Computed values

LAK on r2SCAN geometries run on a-InGaZnO (In:Ga:Zn = 3:1:1), O atom (bonded to 2 In, 1 Ga and 1 Zn at 1.98 to 2.27 Å), defect-free, melt-quenched sample 2 (remark: such values missed their lab check; a learned potential made the glass) finished: C_Q(¹⁷O) = 1.93 MHz
r2SCAN run on a-InGaZnO (In:Ga:Zn = 1:3:2), O atom (bonded to 2 In, 1 Ga and 1 Zn; 3.49 Å from the defect) at an O vacancy holding one H (charge +1; as H on metal; the missing O was bonded to 1 In, 1 Ga and 1 Zn; nearest metals Zn at 1.8 Å, In at 2.2 Å, Ga at 2.7 Å, Zn at 3.3 Å and Zn at 3.7 Å) (remark: such values missed their lab check; a learned potential made the glass) finished: C_Q(¹⁷O) = -3.09 MHz, EFG asymmetry parameter η = 0.59
r2SCAN run on amorphous InGaZnO4 (cooled at 270 K/ps), O atom (bonded to 3 In and 1 Zn at 1.99 to 2.37 Å), defect-free, quenched sample 3 (remark: such values missed their lab check; a learned potential made the glass) finished: C_Q(¹⁷O) = -2.46 MHz, EFG asymmetry parameter η = 0.46
LAK on r2SCAN geometries run on amorphous indium zinc oxide with an atomic In:Zn ratio of 2:1, O atom (bonded to 4 In; 2.95 Å from the defect) at an O vacancy holding one H (charge -1; as H on metal; the missing O was bonded to 3 In; nearest metals In at 1.5 Å, In at 2.1 Å, In at 2.4 Å, Zn at 2.4 Å and In at 3.6 Å) (remark: such values missed their lab check; a learned potential made the glass; it may ionize in a larger cell; metals trap two of the electrons, and in HSE06 such forms are almost never as stable as charge +1; includes a lasting rearrangement of the glass) finished: C_Q(¹⁷O) = -1.97 MHz
r2SCAN run on amorphous indium gallium oxide with an atomic In:Ga ratio of 3:1, O atom (bonded to 3 In at 2.09 to 2.15 Å), defect-free, melt-quenched sample 1 (remark: such values missed their lab check; a learned potential made the glass) finished: C_Q(¹⁷O) = 5.33 MHz, EFG asymmetry parameter η = 0.43
HSE06 on r2SCAN geometries run on amorphous indium zinc oxide with an atomic In:Zn ratio of 5:1, O atom (bonded to 4 In at 2.15 to 2.31 Å) (the higher in coupling of 2 such), defect-free, melt-quenched sample 1 (remark: such values missed their lab check; a learned potential made the glass) finished: C_Q(¹⁷O) = 3.05 MHz
HSE06 on r2SCAN geometries run on a-InGaZnO (In:Ga:Zn = 2:3:1), O atom (bonded to 3 Ga at 1.85 to 1.90 Å) (the higher in coupling of 2 such), defect-free, melt-quenched sample 1 (remark: such values missed their lab check; a learned potential made the glass) finished: C_Q(¹⁷O) = 6.32 MHz
LAK on r2SCAN geometries run on amorphous In-Ga-Zn oxide (In:Ga:Zn = 2:1:2), O atom (bonded to 3 In and 1 Zn; 3.23 Å from the defect) at an O vacancy (charge +2; the missing O was bonded to 3 In; nearest metals In at 2.2 Å, In at 2.9 Å, In at 3.0 Å, Zn at 3.1 Å and Ga at 3.6 Å) (remark: such values missed their lab check; a learned potential made the glass) finished: C_Q(¹⁷O) = -1.94 MHz
LAK on r2SCAN geometries run on amorphous indium zinc oxide with an atomic In:Zn ratio of 1:1, O atom (bonded to 2 In and 2 Zn; 3.64 Å from the defect) at an O vacancy holding two H (charge +2; as one H on metal and a hydroxyl; the missing O was bonded to 3 In and 1 Zn; nearest metals Zn at 1.9 Å, In at 2.2 Å, In at 2.2 Å, In at 2.7 Å and Zn at 3.3 Å) (remark: such values missed their lab check; a learned potential made the glass; the structure isn't a minimum in HSE06) finished: C_Q(¹⁷O) = -1.58 MHz
HSE06 on r2SCAN geometries run on a-InGaZnO (In:Ga:Zn = 5:1:3), O atom (bonded to 2 In and 2 Zn; 2.44 Å from the defect) at interstitial H (charge -1; as H on metal; nearest metals Zn at 1.7 Å, In at 1.7 Å, Zn at 2.5 Å, In at 3.1 Å and In at 3.3 Å) (remark: such values missed their lab check; a learned potential made the glass; usually not the lowest form at this charge) finished: C_Q(¹⁷O) = 2.66 MHz
LAK on r2SCAN geometries run on a-InGaZnO (In:Ga:Zn = 4:2:3), O atom (bonded to 2 In, 1 Ga and 1 Zn; 3.55 Å from the defect) at interstitial H (charge +1; as a hydroxyl; nearest metals Zn at 2.4 Å, In at 2.5 Å, Zn at 2.6 Å, In at 2.7 Å and Ga at 3.0 Å) (remark: such values missed their lab check; a learned potential made the glass) finished: C_Q(¹⁷O) = 2.29 MHz
HSE06 on r2SCAN geometries run on amorphous In-Ga-Zn oxide (In:Ga:Zn = 3:2:1), O atom (neighbours Ga at 1.92 Å (which has 3 O), In at 2.13 Å (6 O), In at 2.16 Å (5 O); 3.0 Å from the defect) at an O vacancy (charge 0; the missing O was bonded to 3 In and 1 Ga; nearest metals Ga at 1.4 Å, In at 1.8 Å, In at 2.3 Å, In at 2.9 Å and Ga at 3.7 Å) (remark: such values missed their lab check; a learned potential made the glass; the structure isn't a minimum in HSE06) finished: C_Q(¹⁷O) = 2.88 MHz, EFG asymmetry parameter η = 0.65
LAK on r2SCAN geometries run on a-InGaZnO (In:Ga:Zn = 3:1:2), O atom (bonded to 4 In at 2.11 to 2.36 Å), defect-free, melt-quenched sample 6 (remark: such values missed their lab check; a learned potential made the glass) finished: C_Q(¹⁷O) = 1.38 MHz
LAK on r2SCAN geometries run on amorphous indium zinc oxide with an atomic In:Zn ratio of 1:3, O atom (neighbours Zn at 1.95 Å (which has 4 O), Zn at 2.01 Å (4 O), Zn at 2.01 Å (3 O), In at 2.08 Å (5 O); 2.77 Å from the defect) at an O vacancy (charge 0; the missing O was bonded to 1 In and 3 Zn; nearest metals Zn at 1.6 Å, Zn at 1.8 Å, In at 1.9 Å, Zn at 3.1 Å and Zn at 3.2 Å) (remark: such values missed their lab check; a learned potential made the glass; it may ionize in a larger cell) finished: C_Q(¹⁷O) = 2.52 MHz, EFG asymmetry parameter η = 0.17
HSE06 on r2SCAN geometries run on amorphous Ga-Zn oxide (Ga:Zn = 5:1), O atom (neighbours Ga at 1.85 Å (which has 4 O), Ga at 1.86 Å (4 O), Ga at 1.92 Å (4 O); 2.78 Å from the defect) at an O vacancy holding one H (charge +1; as H on metal; the missing O was bonded to 2 Ga and 2 Zn; nearest metals Ga at 1.9 Å, Zn at 2.0 Å, Zn at 2.3 Å, Ga at 2.4 Å and Ga at 3.2 Å) (remark: such values missed their lab check; a learned potential made the glass) finished: C_Q(¹⁷O) = 6.13 MHz, EFG asymmetry parameter η = 0.52
LAK on r2SCAN geometries run on a-InGaZnO (In:Ga:Zn = 1:1:2), O atom (bonded to 2 Ga and 1 Zn; to 2 Ga and 2 Zn without the defect; 3.68 Å from the defect) at an O vacancy holding one H (charge +1; as H on metal; the missing O was bonded to 1 In and 2 Zn; nearest metals Zn at 1.8 Å, In at 2.0 Å, Zn at 2.8 Å, Zn at 2.9 Å and Zn at 3.0 Å) (remark: such values missed their lab check; a learned potential made the glass) finished: C_Q(¹⁷O) = 5.92 MHz